First-principles data

We ran r2SCAN meta-GGA on P$_{4}$SeTa$_{4}$Te$_{3}$ in C2, No. 5 and found that its average distance from Se to its 4 nearest neighbors is 2.830 Å and its average distance from Te to its 4 nearest neighbors is 2.897 Å. We ran HSE06 hybrid DFT on Cd$_{4}$SSe$_{2}$Te in Pc, No. 7 and found that its average distance from Se to its 4 nearest neighbors is 2.667 Å and its average distance from Te to its 4 nearest neighbors is 2.821 Å.